Tl3VS4 (I-43m): calculated and measured properties

Band gap. Calculations give 1.90 eV with PBEsol+DMFT at 600 K with a fixed double counting, paramagnetic, on the r2SCAN+rVV10 structure, 3.62 eV with PBE0, 2.18 eV with r²SCAN, 1.97 eV with revPBE, 3.02 eV with HISS, on the r2SCAN+rVV10 structure, 2.59 eV with HSE06 with spin-orbit coupling, 2.86 eV with G0W0@r2SCAN, plus r2SCAN's shift by spin-orbit coupling, on the r2SCAN+rVV10 structure, 1.97 eV with PBE, 2.01 eV with OFR2, 1.86 eV with PBEsol, 2.21 eV with SCAN, 1.77 eV with LDA, 1.86 eV with vdW-DF-cx and 2.38 eV with PBEsol-1/2, on the r2SCAN+rVV10 structure. Experiment gives 1.8 eV (optical gap, optical transmittance edge) and 1.76 eV (cubic, photoconductivity).